Calculated properties

rSCAN predicts that Pd3Ni3Si2 (Pmmm) (remark: doubtful) has a density of states within about 0.2 eV of the Fermi level of 0.387 states/eV per atom. SCAN gives Ti2BiAlO6 (P4/mmm) (remark: doubtful) a density of states within about 0.2 eV of the Fermi level of 0.070 states/eV per atom. GGA-PBEsol gives CrVBi2 (P-3m1) (+1.6% biaxial strain in the (0001) plane, other dimensions held) a density of states within about 0.2 eV of the Fermi level of 0.957 states/eV per atom, a spin polarisation near the Fermi level of 63.86 %, a largest spin moment on one atom of 3.052 μB, an energy relative to the unstrained cell of 5.028 meV/atom and a mean in-plane stress, positive in tension of 2.426 GPa. LDA predicts that Sn2GeSi (P3m1) has a density of states within about 0.2 eV of the Fermi level of 0.262 states/eV per atom. GGA-PBEsol predicts that Heusler LiAg2In (Fm-3m) has a density of states within about 0.2 eV of the Fermi level of 0.270 states/eV per atom, a mean Fermi velocity of 12.64 10⁵ m/s, a shear modulus (Hill average) of 20.55 GPa, a Young's modulus (Hill average) of 56.53 GPa, an elastic constant C11 of 82.95 GPa and an elastic constant C12 of 71.88 GPa. LDA predicts that TiCu (Amm2) (-3% uniaxial strain along [100]) has a density of states within about 0.2 eV of the Fermi level of 0.946 states/eV per atom, an energy relative to the unstrained cell of 5.092 meV/atom and a uniaxial stress, positive in tension of -3.963 GPa. r²SCAN gives Sr2RuNbO6 (P4/mmm) a density of states within about 0.2 eV of the Fermi level of 0.142 states/eV per atom, a spin polarisation near the Fermi level of -89.06 % and a largest spin moment on one atom of 0.785 μB. r²SCAN gives Cu2SeTe (P-6m2) a density of states within about 0.2 eV of the Fermi level of 0.551 states/eV per atom and a mean Fermi velocity of 6.422 10⁵ m/s. PBE+D3(BJ) predicts that MoVS2Se2 (P3m1) (remark: doubtful: the average over energy may be far from the value at the Fermi level itself, and can even change the other way) has a density of states within about 0.2 eV of the Fermi level of 0.295 states/eV per atom and a spin polarisation near the Fermi level of -37.20 %. LDA gives LiGaSSe (P3m1) (-1% biaxial strain in the (0001) plane) a density of states within about 0.2 eV of the Fermi level of 0.215 states/eV per atom, an energy relative to the unstrained cell of 1.055 meV/atom and a mean in-plane stress, positive in tension of -0.853 GPa. optB88-vdW gives BaVSe3 (P63/mmc) (spins ferromagnetic) a density of states within about 0.2 eV of the Fermi level of 0.825 states/eV per atom, a spin polarisation near the Fermi level of 69.18 % and a largest spin moment on one atom of 1.024 μB. LDA predicts that TiNbAlC (P-3m1) (-1.2% uniaxial strain along [1-100]) (remark: doubtful: the k-mesh, or the interpolation on it, may be too coarse) has a density of states within about 0.2 eV of the Fermi level of 0.290 states/eV per atom. GGA-PBEsol predicts that dicobalt silicide (Fm-3m) has a density of states within about 0.2 eV of the Fermi level of 1.423 states/eV per atom, a mean Fermi velocity of 2.963 10⁵ m/s, a spin polarisation near the Fermi level of -40.92 % and a largest spin moment on one atom of 0.286 μB. WC predicts that NbTa (R-3m) has a density of states within about 0.2 eV of the Fermi level of 1.450 states/eV per atom. LDA predicts that CdYPd (P-62m) has a density of states within about 0.2 eV of the Fermi level of 0.734 states/eV per atom. r²SCAN gives MgPb (Pmma) (+3% biaxial strain in the (001) plane, other dimensions held) (remark: doubtful) a density of states within about 0.2 eV of the Fermi level of 0.397 states/eV per atom and an energy relative to the unstrained cell of 13.54 meV/atom.